Computed values

NbSe5 (space group Cmcm)
functional: rev-vdW-DF2
ΔEf: -0.42 eV atom⁻¹

Sr3Al8 (space group Immm, No. 71)
functional: DFT (r2SCAN)
ΔEf: -0.26 eV atom⁻¹

Ho5SiS4 (space group I4/m, No. 87)
functional: DFT (r2SCAN)
mean atomic volume: 21.4 Å³ per atom

Sr2NiGa (space group Amm2, No. 38)
functional: DFT (r2SCAN)
mean atomic volume: 28.7 Å³ per atom

Cu2SiSe2S (space group Cmc21, No. 36)
functional: r²SCAN+rVV10
incompressibility: 81 GPa

ZnMnGeO4 (space group Pnma, No. 62)
functional: hybrid DFT (HSE06)
remark: without LO-TO splitting
highest optical phonon frequency at Γ: 783 cm-1

GaSnSbO6 (space group P42nm)
functional: DFT (r2SCAN)
G-modulus: 107 GPa
Young's modulus: 275 GPa

BiGaO3 (space group Pcca, No. 54), neutral O vacancy (V_O), O-rich conditions
functional: DFT (r2SCAN)
energy of formation: 4.05 eV